C7H10ClN in Pca21 / r²SCAN+rVV10 / mean Bader basin volume (C): 10.6 Å³ / mean Bader basin volume (H): 5.3 Å³ / mean Bader basin volume (N): 13.5 Å³ / mean Bader basin volume (Cl): 34.0 Å³
InAlP2 (indium aluminum phosphide) in I-42d / r2SCAN / mean Bader basin volume (In): 20.9 Å³ / mean Bader basin volume (Al): 6.4 Å³ / mean Bader basin volume (P): 32.2 Å³
ScAgGa2 intermetallic in Pnma / r2SCAN / mean Bader basin volume (Sc): 12.2 Å³ / mean Bader basin volume (Ag): 20.7 Å³ / mean Bader basin volume (Ga): 18.5 Å³
Ba2Zn3In2 intermetallic in C2/m / r2SCAN / mean Bader basin volume (Ba): 31.7 Å³ / mean Bader basin volume (Zn): 24.4 Å³ / mean Bader basin volume (In): 35.7 Å³
Na2Ce(CO3)(PO4) in P21/m / r²SCAN+U / mean Bader basin volume (Na): 9.2 Å³ / mean Bader basin volume (Ce): 18.0 Å³ / mean Bader basin volume (C): 3.5 Å³ / mean Bader basin volume (P): 2.8 Å³ / mean Bader basin volume (O): 17.1 Å³
Zr2PdCu in Amm2 / r2SCAN / mean Bader basin volume (Zr): 15.5 Å³ / mean Bader basin volume (Pd): 23.1 Å³ / mean Bader basin volume (Cu): 19.2 Å³
RbUV2O8 (rubidium uranium vanadium oxide) in P-3m1 / r²SCAN+U / mean Bader basin volume (Rb): 27.5 Å³ / mean Bader basin volume (U): 15.7 Å³ / mean Bader basin volume (V): 7.9 Å³ / mean Bader basin volume (O): 19.0 Å³
MgHf2Au2 in P4/mbm / r2SCAN / mean Bader basin volume (Mg): 7.3 Å³ / mean Bader basin volume (Hf): 16.2 Å³ / mean Bader basin volume (Au): 30.3 Å³
KCuMnS3 (potassium copper manganese sulfide) in P21/m / r2SCAN / mean Bader basin volume (K): 20.8 Å³ / mean Bader basin volume (Cu): 11.9 Å³ / mean Bader basin volume (Mn): 9.5 Å³ / mean Bader basin volume (S): 26.4 Å³
Pd6PtZn5 in Immm / r2SCAN / mean Bader basin volume (Pd): 16.1 Å³ / mean Bader basin volume (Pt): 18.2 Å³ / mean Bader basin volume (Zn): 11.0 Å³
Pd7SnSb2As2 in I4/mmm / r2SCAN / mean Bader basin volume (Pd): 17.9 Å³ / mean Bader basin volume (Sn): 15.6 Å³ / mean Bader basin volume (Sb): 24.8 Å³ / mean Bader basin volume (As): 20.8 Å³
Rb2USe2S2 in Immm / r²SCAN+rVV10 / mean Bader basin volume (Rb): 28.6 Å³ / mean Bader basin volume (U): 18.5 Å³ / mean Bader basin volume (Se): 35.2 Å³ / mean Bader basin volume (S): 36.6 Å³
K3Ag2CdCl9 (potassium silver cadmium chloride) in P-3m1 / r²SCAN+rVV10 / mean Bader basin volume (K): 23.6 Å³ / mean Bader basin volume (Ag): 15.3 Å³ / mean Bader basin volume (Cd): 14.8 Å³ / mean Bader basin volume (Cl): 30.5 Å³
TiCoAl2 intermetallic in P4/mmm / r2SCAN / mean Bader basin volume (Ti): 13.1 Å³ / mean Bader basin volume (Co): 20.1 Å³ / mean Bader basin volume (Al): 11.0 Å³
Ca2PtGe (calcium platinum germanide) in P21/m / r2SCAN / mean Bader basin volume (Ca): 15.3 Å³ / mean Bader basin volume (Pt): 36.2 Å³ / mean Bader basin volume (Ge): 32.4 Å³
HfZr3Fe8 in R3m / r2SCAN / mean Bader basin volume (Hf): 14.8 Å³ / mean Bader basin volume (Zr): 14.4 Å³ / mean Bader basin volume (Fe): 14.9 Å³
TlNbV2O8 (thallium niobium vanadium oxide) in Pnma / r2SCAN / mean Bader basin volume (Tl): 30.0 Å³ / mean Bader basin volume (Nb): 8.9 Å³ / mean Bader basin volume (V): 7.6 Å³ / mean Bader basin volume (O): 16.1 Å³
SrAgBi2 in P4/nmm / r²SCAN+rVV10 / mean Bader basin volume (Sr): 19.8 Å³ / mean Bader basin volume (Ag): 22.5 Å³ / mean Bader basin volume (Bi): 36.9 Å³
Li2Pb2US6 (lithium lead uranium sulfide) in C2/m / r²SCAN+rVV10 / mean Bader basin volume (Li): 4.0 Å³ / mean Bader basin volume (Pb): 24.4 Å³ / mean Bader basin volume (U): 17.3 Å³ / mean Bader basin volume (S): 31.8 Å³
La3CI5 in P-1 / r²SCAN+rVV10 / mean Bader basin volume (La): 23.8 Å³ / mean Bader basin volume (C): 16.4 Å³ / mean Bader basin volume (I): 49.5 Å³
Ag2Pd3Te8 (silver palladium telluride) in C2/m / r²SCAN+rVV10 / mean Bader basin volume (Ag): 20.9 Å³ / mean Bader basin volume (Pd): 18.5 Å³ / mean Bader basin volume (Te): 30.0 Å³
CuMnP2Se6 in C2 / r²SCAN+rVV10 / mean Bader basin volume (Cu): 12.6 Å³ / mean Bader basin volume (Mn): 12.1 Å³ / mean Bader basin volume (P): 14.5 Å³ / mean Bader basin volume (Se): 28.8 Å³
Zr3FeN (zirconium iron nitride) in Cmcm / r2SCAN / mean Bader basin volume (Zr): 15.5 Å³ / mean Bader basin volume (Fe): 22.9 Å³ / mean Bader basin volume (N): 12.5 Å³
VCo5Al4 intermetallic in P4/mmm / r2SCAN / mean Bader basin volume (V): 9.5 Å³ / mean Bader basin volume (Co): 17.0 Å³ / mean Bader basin volume (Al): 5.3 Å³